DFT results

1. reconstructed SrO-terminated tetragonal SrTiO₃(001) after hydroxylation, with bridging OH on two Sr and lattice OH, carrying 0.8 adsorbed HCl per nm², 1.21 nm² supercell: r2SCAN+rVV10 (remark: a rebuilt layer, which a real surface needn't reach) mean net atomic charge (Bader) before modification, surface Sr that gains 1 added Cl neighbours 1.63 e, mean net atomic charge (Bader) after modification, surface Sr with 1 added Cl neighbours 1.63 e, average backbond length to O before the modification for surface Sr bound to 1 of the added Cl (intact backbonds only) 2.606 Å, ⟨d(Sr–O)⟩ of the intact back bonds after modification for surface Sr bonded to 1 of the added Cl atoms 2.629 Å
2. GaN(10-10) with Ga–F and N–H capping, one per top atom, after 6.1 N per nm² have each given way to 3 F, 0.99 nm² supercell: r2SCAN+rVV10 pre-modification mean Bader charge, lifted surface Ga bonded to 4 added F 1.80 e, average Bader charge after modification on lifted surface Ga bonded to 4 added F 2.08 e, mean interatomic distance r(Ga–N) in the unmodified structure for back bonds that remain intact when surface Ga binds 4 added F and is lifted 1.939 Å, mean interatomic distance r(Ga–N) in the modified structure for intact back bonds of outward-displaced surface Ga coordinated by 4 added F 1.937 Å